monoclinic ZrO2 in P21/c, Cr on Zr's site, charge -1, spin 3/2, about C1 symmetry, nucleus: Zr with 7 O at 2.05 to 2.31 Å, 3.3 Å from the atom with the most spin by DFT-HSE06 (remark: hardly checked against measurements for such a metal; the isotropic part lacks core polarization) => ⁹¹Zr dipolar hyperfine term T (A∥ = a_iso + 2T) -0.33 MHz
HfZrO4 in Pc, monoclinic, Hf-site Sr paired with Hf-site W (SrHf–WHf), polar orthorhombic phase, Hf and Zr in alternate (001) planes, charge +1, spin 1/2, about C1 symmetry, nucleus: Zr with 7 O at 2.03 to 2.29 Å, 4.02 Å from the atom with the most spin by DFT-HSE06 (remark: this charge is never the stable one; the isotropic part lacks core polarization) => ⁹¹Zr dipolar hyperfine term T (A∥ = a_iso + 2T) -5.05 MHz
zircon (ZrSiO4), Zr-site La paired with O-site N (LaZr–NO), charge 0, spin 1, about Cs symmetry, nucleus: Zr with 7 O at 2.05 to 2.30 Å and 1 N at 2.29 Å, 2.29 Å from the atom with the most spin by PBEsol on HSE06 geometries (remark: the ground state is unsure; the isotropic part lacks core polarization) => ⁹¹Zr dipolar hyperfine term T (A∥ = a_iso + 2T) 0.43 MHz
AlN, Al-site Mg paired with Al-site Zr (MgAl–ZrAl), charge -1, spin 1/2, about Cs symmetry, nucleus: Zr with 5 N at 1.99 to 2.73 Å, part of the defect and with the most spin by DD-PBE0 on HSE06 geometries (remark: hardly checked against measurements for such a metal; the orbital term is left out, and may be large; the isotropic part lacks core polarization) => ⁹¹Zr dipolar hyperfine term T (A∥ = a_iso + 2T) 19.1 MHz